Simulation summary

indium gallium zinc oxide (ZnInGaO4) (R3m, rhombohedral), Br_O, 3a site coordinated by 1 Ga and 3 Zn, average neighbour distance 1.98 Å, at the chemical potentials giving the lowest formation energy, μ_Br = -1.44 eV and μ_O = -3.03 eV referenced to the elements
functional: r²SCAN with HSE06 band edges + a hydrogenic model with r²SCAN's band mass
remark: not converged with the cell's size; not checked against measurements
formation energy at the VBM for charge state 0: 1.79 eV

rutile TiO2 with 2 Y for Ti and 1 O vacancy in 8 formula units, lowest arrangement found, (101) film clamped to the lattice of IrO2, space group P1, the ideal rutile cell's axes
functional: PBEsol
remark: not checked against measurements; the rutile cell is partly reconstructed; the cell is polar, so this may be a frozen ferroelectric's response; undoped rutile TiO2 comes out much too soft; includes local shifts around the defects
ionic dipole moment per unit volume from formal charges: 30.5 μC/cm²

non-crystalline Al2O3 layer over a non-crystalline Si3N4 underlayer, N atom (bonded to 2 Si at 1.61 to 1.64 Å with an angle of 116°; 4.1 Å into the amorphous Si3N4 from the interface) in a stack
functional: HSE06 ΔSCF
remark: atoms' shifts narrowly missed their lab check; one small model of the interface
core-level shift (CLS) of N 1s from its mean binding energy at interior sites of the amorphous Si3N4: -2.07 eV

clean monoclinic HfO2(-111) surface, F atom (in F3Si; bonded to Si; one of 2 alike) of reacted SiF4 (split into F3Si (on Hf and O) and F (on Hf)), coverage 0.76 × 10¹⁴ cm⁻²
functional: r²SCAN ΔSCF on r²SCAN+rVV10 geometries
remark: its lab check passed, but had no case like this; other products may be lower
F 1s binding energy (referenced to the vacuum level of the adsorbate-free surface, calibrated to one measured line): 692.73 eV

SiHCl(ads) → SiCl(ads) + H(ads) on NiSi(111) with mixed Ni/Si termination
functional: harmonic transition-state theory on r²SCAN+rVV10//rev-vdW-DF2
remark: the same calculation in rev-vdW-DF2 missed its lab check on barriers; the saddle is mainly another motion than the bond's breaking
decadic logarithm of the forward rate coefficient in s⁻¹ at 200 °C: 9.9
decadic logarithm of the forward rate coefficient in s⁻¹ at 300 °C: 10.3
decadic logarithm of the forward rate coefficient in s⁻¹ at 400 °C: 10.7
lg(k_rev/s⁻¹) at 300 °C, site-normalised, unit coverages: 1.2

free pair of neutral hydrogen and aluminum atoms, lowest potential curve found, separated-atom asymptote set to zero
functional: scalar-relativistic CCSD(T)
remark: not checked against measurements
energy relative to the separated atoms at R = 0.25 Å: 216.3 eV
energy relative to the separated atoms at R = 0.3 Å: 149.0 eV
energy relative to the separated atoms at R = 0.35 Å: 108.4 eV
energy relative to the separated atoms at R = 0.4 Å: 82.30 eV
energy relative to the separated atoms at R = 0.45 Å: 64.49 eV
energy relative to the separated atoms at R = 0.5 Å: 51.38 eV

the first transition state in the aqueous cleavage of the Si-O bond of Si(OH)3-OSiH3 (a cluster model of SiO2) by acid hydrolysis with H3O⁺, 1 further explicit water, etchant at 1 mol/L, associative path; at this point: Si-O forms and H transfer
functional: ωB97M-V/SMD//B3LYP-D4
Wiberg bond order (WBO) of the silicon–oxygen bond to the leaving group: 0.52
IAO partial charge of the central Si: 1.90 e
IAO atomic charge on the departing O atom: -0.91 e
Wiberg bond index of the forming Si–O bond: 0.28

amorphous Al2O3 with 7.2×10¹⁴ OH/cm², reaction C3H9OSi* + H* → C3H10OSi at a full inhibitor layer of (diethylamino)trimethylsilane (bound by SiMe3(NEt2) + H* → SiC3H9* + C4H11N; 2.7 per nm²), cell footprint 1.11 nm²
functional: transition-state theory on optB88-vdW//r²SCAN+rVV10
remark: r2SCAN+rVV10 missed its lab check on layers' densities and losses; one patch of a glass that a learned potential made; the slab has a lower form
kB T² d ln k_fwd/dT at 250 °C: 0.30 eV
log10(kf/s⁻¹) at 250 °C: 10.1
log10 kr (reverse reaction, kr in s⁻¹) at 250 °C: 12.2
kB T² d ln k_des/dT for the gaseous product at 250 °C: 1.07 eV
log10 of the first-order rate constant for desorption of the gaseous product in s⁻¹ at 250 °C: 8.3

yttrium- and germanium-doped Pca2_1 Hf0.5Zr0.5O2 with the two dopants on 6.25% and 3.12% of the cation sites respectively and 1.56% of the O sites vacant for charge compensation, stress-free cell, one SQS of composition Zr15Hf14Y2GeO63, uniform +P to -P reversal, polar ↔ spacer layers
functional: HSE06 on r²SCAN+rVV10 geometries
remark: not checked against measurements
energy barrier for polarization reversal: 36.2 meV per formula unit

Mg-Si co-doped wurtzite GaN with 8.33% Mg and 8.33% Si on the cation sites, single-domain (0001) epitaxial film, 0% biaxial strain, alloy modeled by one Ga40Mg4Si4N48 SQS
functional: r²SCAN+rVV10
remark: this method missed its lab check
effective d33 of a film clamped by its substrate, along the film normal: 2.13 pm/V

a-SiO2 surface, OH coverage 4.1 nm⁻², reaction O-H* + (O)2WCl3* → (O)3WCl2* + HCl (later ligand exchange; following O-H* + WCl5 → O-WCl4* + HCl and then O-H* + O-WCl4* → (O)2WCl3* + HCl; the grafted W is bonded to two O of the surface), cell cross-section 1.45 nm² parallel to the surface
functional: HSE06-D3(BJ)//r²SCAN+rVV10 with a ωB97M-V cluster correction
remark: not checked against measurements; may be largely strain; one patch of a glass that a learned potential made
E_rxn to fully separated products: 1.17 eV
reaction energy to the adsorbed products, before desorption: 0.76 eV
energy required to desorb the gaseous product: 0.41 eV

Si-terminated IrSi(011) surface with adsorbed O atoms (lattice axes b < a < c), 1.57 nm² of surface per periodic cell
functional: rev-vdW-DF2
remark: the surface itself rearranges
work function of the adsorbate-covered surface at 7.6 per nm²: 6.22 eV
mean atoms-in-molecules (Bader) net charge per adsorbate at 7.6 per square nanometre: -1.39 e
work function of the adsorbate-covered surface at 10.2 per nm²: 6.59 eV
mean atoms-in-molecules (Bader) net charge per adsorbate at 10.2 per square nanometre: -1.33 e

boron nitride (BN) (F-43m, cubic), Hf_B, atoms exchanged with reservoirs of the pure elements
functional: HSE06
remark: a hybrid suits this metal reservoir poorly; not checked against measurements
midgap formation energy: 8.36 eV
thermodynamically stable charge state at EF = E_VBM + Eg/2: 1 e
formation energy at the VBM for charge state +1: 5.46 eV
formation energy at the VBM for charge state 0: 10.57 eV

gaseous RuHCl2, name: dichlorohydridoruthenium
functional: binary-encounter-Bethe (BEB) theory on Hartree-Fock orbitals with an ωB97M-V threshold
remark: not checked against measurements; Hartree-Fock's electronic state may differ from DFT's
peak electron-impact TICS: 11.1 Å²
electron impact energy at maximum σ_ion: 73 eV

an isolated pair of neutral Co and Pb atoms, lowest electronic state found, relative to the separate atoms
functional: scalar-relativistic MP2
remark: not checked against measurements; lacks spin-orbit coupling, which matters here; less sure, as one determinant describes the pair poorly
energy relative to the separated atoms at R = 1.3 Å: 50.11 eV
energy relative to the separated atoms at R = 2 Å: 0.637 eV
energy relative to the separated atoms at R = 2.2 Å: -0.917 eV

C-type yttrium oxide, migration of the F_O–Vac_O pair, path: the lowest for long-range travel, charge +1
functional: PBEsol
remark: not checked against measurements
migration barrier Em: 1.92 eV

aqueous cleavage of the Si-N bond of SiF3-N(SiH3)2 (a cluster model of silicon nitride) by NH2OH (by its O), 3 additional explicit H₂O, etchant at 1 mol L⁻¹, associative reaction path
functional: ωB97M-V/SMD//B3LYP-D4
remark: this method missed its lab check
electronic energy of the adduct (third intermediate) referenced to the infinitely separated reactants: -62.0 kJ/mol
Eel(TS4, Si–N cleavage) − Eel(separated reactants): -47.7 kJ/mol
ΔEel(separated reactants → product complex): -111.0 kJ/mol

C substituting for Si at the (011) twin boundary in C54 TiSi2, 3.53 solute atoms per nm², with a the shortest axis and c the longest
functional: PBEsol + Landauer transport
remark: the same calculation in r2SCAN missed its lab check on pure metals' clean boundaries
solute-induced increase in specific grain boundary resistance: 0.153 fΩ m²
specific resistance: 0.931 fΩ m²
R̄: 36.3 %
areal Landauer conductance: 0.3897 ×10¹⁵ S/m²

CH3C(CH3)C(CH3)CH3* → CH3C(CH2)C(CH3)CH3* + H* on Ru(0001)
functional: harmonic transition-state theory on rev-vdW-DF2
remark: this method missed its lab check on barriers
decadic logarithm of the forward rate coefficient in s⁻¹ at 200 °C: 11.0
decadic logarithm of the forward rate coefficient in s⁻¹ at 300 °C: 11.3
decadic logarithm of the forward rate coefficient in s⁻¹ at 400 °C: 11.4
lg(k_rev/s⁻¹) at 300 °C, site-normalised, unit coverages: 5.5
log10 of the reaction probability per gas-surface collision at 300 °C: 0.0

vitreous Si3N4, one Ne atom
functional: r²SCAN+rVV10
remark: not checked against measurements; a learned potential made the glass; in some cells the top is approximate, as no saddle converged
median percolation barrier for permeation through 5 glass cells, each measured from the free gas: 4.38 eV
zero-point-corrected permeation barrier (maximum along the most favorable pathway through the glass, referenced to the isolated gas-phase species, median of 5 simulation cells): 4.43 eV
median Ea for diffusion (highest transition state on the easiest route through the glass vs. the most stable site, n = 5 cells): 4.11 eV
zero-point-corrected migration barrier (maximum along the most favorable pathway through the glass, referenced to the deepest site, median of 5 simulation cells): 4.13 eV

free pair of neutral zirconium and lutetium atoms, lowest electronic state found, unrestricted calculation
functional: scalar-relativistic Hartree-Fock
remark: unlike r2SCAN's
number of excess majority-spin electrons at a distance of 2.2 Å: 5

h-BN-like bulk AlN (layers kept flat) with 6.25% of the cations replaced by Zn and 2.08% of the N atoms removed for charge compensation, fully relaxed, single Al45Zn3N47 SQS
functional: r²SCAN+rVV10
mean atomic charge of Al from Bader analysis: 2.52 e
mean atomic charge of Zn from Bader analysis: 1.12 e
mean atomic charge of N from Bader analysis: -2.49 e

amorphous In-Ga-Zn oxide (In:Ga:Zn = 4:2:3), In atom (with a share of the trapped electrons; neighbours O at 2.05, 2.16, 2.20, 2.31 and 2.42 Å; nearest metal Zn at 2.98 Å; 2.14 Å from the defect) at an O vacancy holding one H (charge -1; as H on metal; the missing O was bonded to 1 In, 1 Ga and 2 Zn; nearest metals In at 1.4 Å, In at 2.1 Å, In at 2.1 Å, Zn at 3.0 Å and Ga at 3.4 Å)
functional: LAK ΔSCF on r²SCAN geometries
remark: not checked against measurements; a learned potential made the glass; metals trap two of the electrons, and in HSE06 such forms are almost never as stable as charge +1; without the cell's charged background, about 0.2 eV higher per unit of positive charge
XPS chemical shift ΔEb of the In 3d level relative to its mean in the defect-free film: -0.52 eV

the reaction Rh(MeCp)* → Rh* + (MeCp)* on Rh(111)
functional: r²SCAN+rVV10//rev-vdW-DF2
remark: the same calculation in rev-vdW-DF2 missed its lab check; DFT didn't follow the whole path; the slab's lower magnetic state isn't used
ETS − EIS, with the adsorbed reactant as initial state: 0.97 eV